| formula | system | functional | remark | result |
|---|---|---|---|---|
| an adlayer of Me-amd on Al-terminated Ni2Al3(10-11) | 1.21 nm² cell, Me-amd: N,N'-dimethylacetamidinate | RPBE//rev-vdW-DF2 | not checked against measurements | coverage-dependent average formation energy per adsorbate, θ = 0.8 nm⁻², relative to CH4, NH3 and H2 in the gas phase 3.59 eV; coverage-dependent average formation energy per adsorbate, θ = 1.7 nm⁻², relative to CH4, NH3 and H2 in the gas phase 3.66 eV; coverage-dependent average formation energy per adsorbate, θ = 2.5 nm⁻², relative to CH4, NH3 and H2 in the gas phase 3.94 eV; coverage-dependent average formation energy per adsorbate, θ = 3.3 nm⁻², relative to CH4, NH3 and H2 in the gas phase 4.42 eV; coverage-dependent average formation energy per adsorbate, θ = 4.1 nm⁻², relative to CH4, NH3 and H2 in the gas phase 5.37 eV |
| adlayer of CH3CH(CH2)CH3 on the Al-terminated (110) facet of ZrAl3 in the D0₂₃ structure | simulation cell of 1.47 nm² in the surface plane | rev-vdW-DF2 | not checked against measurements | average formation energy per adsorbate at a coverage of 4.8 nm⁻², relative to gas-phase CH4 and H2 2.22 eV; average formation energy per adsorbate at a coverage of 5.4 nm⁻², relative to gas-phase CH4 and H2 2.48 eV |
| NH2 adsorbed on the θ-phase CuAl2 (101) surface, Al/Cu-terminated | simulation cell of 1.41 nm² in the surface plane | optB88-vdW//rev-vdW-DF2 | not checked against measurements; at best metastable in rev-vdW-DF2; may be far too high, as forms that rebuild the surface were set aside | average formation energy per adsorbate at a coverage of 11.4 nm⁻², relative to gas-phase NH3 and H2 -0.64 eV; average formation energy per adsorbate at a coverage of 12.8 nm⁻², relative to gas-phase NH3 and H2 -0.48 eV |
| adlayer of dmap on Al-terminated NiAl(100) | 1.49 nm² cell, dmap: 1-dimethylamino-2-propoxide | rev-vdW-DF2 | not checked against measurements | adsorbate formation energy, averaged over the adlayer at 4.7/nm², with respect to CH4(g), H2O(g), NH3(g) and H2(g) 2.99 eV |
| adlayer of IrCp on Ir(100) | simulation cell of 1.86 nm² in the surface plane | rev-vdW-DF2 | not checked against measurements | adlayer formation energy per adsorbate at 0.5/nm², with bulk Ir, gaseous CH4 and gaseous H2 as reference states 3.85 eV; adlayer formation energy per adsorbate at 1.1/nm², with bulk Ir, gaseous CH4 and gaseous H2 as reference states 3.92 eV; adlayer formation energy per adsorbate at 1.6/nm², with bulk Ir, gaseous CH4 and gaseous H2 as reference states 3.97 eV; adlayer formation energy per adsorbate at 2.1/nm², with bulk Ir, gaseous CH4 and gaseous H2 as reference states 4.01 eV; adlayer formation energy per adsorbate at 2.7/nm², with bulk Ir, gaseous CH4 and gaseous H2 as reference states 4.06 eV; adlayer formation energy per adsorbate at 3.2/nm², with bulk Ir, gaseous CH4 and gaseous H2 as reference states 4.33 eV |
| Rh(100) surface with an ethylcyclopentadienyl adlayer | simulation cell of 1.82 nm² in the surface plane | RPBE//rev-vdW-DF2 | not checked against measurements; a forced packing, past saturation | average formation energy per adsorbate at a coverage of 3.9 nm⁻², relative to gas-phase CH4 and H2 8.33 eV |
| cyclopentadienyl on Ti5Si3(0001) with mixed Si–Ti termination | simulation cell of 1.44 nm² in the surface plane | RPBE//rev-vdW-DF2 | not checked against measurements | average formation energy per adsorbate at a coverage of 2.1 nm⁻², relative to gas-phase CH4 and H2 5.68 eV; average formation energy per adsorbate at a coverage of 3.5 nm⁻², relative to gas-phase CH4 and H2 6.54 eV; average formation energy per adsorbate at a coverage of 4.2 nm⁻², relative to gas-phase CH4 and H2 6.80 eV |
| adlayer of Cp on Al/Cu-terminated η2-CuAl(001) (axes b < c < a) | simulation cell of 1.23 nm² in the surface plane | RPBE//rev-vdW-DF2 | not checked against measurements | average formation energy per adsorbate at a coverage of 0.8 nm⁻², relative to gas-phase CH4 and H2 6.16 eV; average formation energy per adsorbate at a coverage of 1.6 nm⁻², relative to gas-phase CH4 and H2 6.26 eV; average formation energy per adsorbate at a coverage of 2.4 nm⁻², relative to gas-phase CH4 and H2 6.30 eV; average formation energy per adsorbate at a coverage of 3.2 nm⁻², relative to gas-phase CH4 and H2 6.55 eV; average formation energy per adsorbate at a coverage of 4.1 nm⁻², relative to gas-phase CH4 and H2 6.92 eV; average formation energy per adsorbate at a coverage of 4.9 nm⁻², relative to gas-phase CH4 and H2 7.24 eV |